Calculated properties

We ran rev-vdW-DF2//r2SCAN+rVV10 on In(EtCp) adsorbed on α-cristobalite SiO2(101) with 4.9 single silanols per nm² (molecular adsorption, coverage 0.61 nm⁻²) (remark: the same calculation in r2SCAN+rVV10 missed its lab check) and found that its adsorption energy E_ads (negative = exothermic) is -0.68 eV.
When MoO₂* dissociation to MoO* and O* on the Mo/N termination of β-Mo₂N(001) is calculated with rev-vdW-DF2 (remark: this method missed its lab check), the energy barrier for the surface reaction from the adsorbed initial state is 1.86 eV.
When gaseous Ru(CO)2(PF3) (name: dicarbonyl(trifluorophosphine)ruthenium) is calculated with ωB97M-V without VV10//ωB97X-D3(BJ) (remark: not checked against measurements), the static electronic polarizability (α_xx + α_yy + α_zz)/3 is 14.0 Å³.
We ran optB88-vdW//rev-vdW-DF2 on the surface reaction Rh(CH₂CHCH₂)₂* → Rh(CH₂CHCH₂)(CH₂CCH₂)* + H* on the Si-terminated MnP-type RhSi(011) surface (axes b < a < c) (remark: the same calculation in rev-vdW-DF2 missed its lab check; the barrier may be too low, as DFT didn't follow the whole path) and found that its energy barrier for the surface reaction from the adsorbed initial state is 1.07 eV.
We ran r2SCAN+rVV10 on the reaction Si-N + HBr → Si-Br + H-N of one molecule with one Si-N bond in hydrogenated amorphous silicon carbon nitride (SiCN:H) with 39 at.% H (model composition Si₃₆N₂₂C₂₈H₅₄) (at one 1.77 Å bond picked as typical, with the attacked Si bonded to 1 N and 3 C, and the leaving N to 3 Si at angles of 113° and 119° to the bond, in the product) (remark: the glass is a bond-switching model) and found that its Bader charge on the attacked Si atom is 2.65 e, its Bader charge q(N) of the leaving atom is -2.01 e, its Bader charge on the Br atom of the molecule is -0.68 e and its Bader charge q(H) of the transferred atom is 0.44 e.
We ran r2SCAN+rVV10 on Ir_Mo in free-standing monolayer 2H-MoS₂ (remark: not checked against measurements) and found that its neutral-state formation energy (reference phases: FCC Ir, BCC Mo) is 4.37 eV.
When an ordered monolayer of the thiol C6H6S (R-SH → RS* + H*, R = phenyl, H* on a surface anion) on pristine anatase TiO₂(101) is calculated with r2SCAN+rVV10 on rev-vdW-DF2 geometries (remark: not checked against measurements; a small difference, which magnifies errors; at one density or more, protons moved, so the layer isn't quite the equation's product), the ΔE_rxn per additional molecule for a coverage change from 2.58 to 3.45 nm⁻² (exothermic if negative) is -0.4 eV.
When the reaction butanal → C4H8O* (in which its C bonds to the surface's N) on bare TiN(100) slab (1.16 nm² of surface per supercell) is calculated with r2SCAN+rVV10 (remark: this method missed its lab check on barriers; the path was followed in a higher electronic state), the activation energy E_a referenced to the adsorbed state is 0.80 eV and the transition-state energy referenced to the reactants at infinite separation is -0.79 eV.
We ran DFT (PBEsol) on the band of the bend of NH bonded to two Si (the highest in wavenumber of 3 such; one mode per cell) on amorphous Si₃N₄ with surface NH₂ (4.3 nm⁻²) and NH (4.3 nm⁻²) (computational cell 1.2 nm² in area) (remark: not checked against measurements; one small patch, and a learned potential made the glass; rough, from few k-points) and found that its IR band intensity per simulation cell (sum over both field directions parallel to the surface) is 340 km/mol.
When the gas-phase dissociative ionization e⁻ + styrene → C8H7⁺ (SMILES [CH]=Cc1ccccc1) (rearranged) + H + 2 e⁻ is calculated with B2GP-PLYP-D3(BJ)//ωB97X-D3(BJ) (remark: this method's mean absolute error is over its lab check's limit), the 0 K thermochemical limit for the reaction is 10.94 eV.
We ran PW6B95-D3(BJ)//ωB97X-D3(BJ) on the prereaction complex for the ligand exchange RuF₅(g) + Si₂H₆(g) → RuHF₄(g) + SiH₃SiH₂F(g) (multiplicity = 4) (remark: not checked against measurements) and found that its relative enthalpy at 298 K (vs. separated reactants) is -84.1 kJ/mol.
We ran scalar-relativistic CCSD(T) on a neutral Ar atom interacting with a neutral Co atom in vacuum (zero of energy at infinitely separated atoms, lowest electronic state obtained) (remark: not checked against measurements; less sure, as one determinant describes the pair poorly) and found that its interatomic potential at 0.3 Å is 3743.1 eV, its interatomic potential at 1.4 Å is 12.48 eV, its interatomic potential at 1.5 Å is 8.387 eV, its interatomic potential at 1.6 Å is 5.653 eV and its interatomic potential at 2.4 Å is 0.721 eV.